MoS2, sheet, two layers, turned 180°, S over a hollow | LDA | ionization potential (IP): 5.41 eV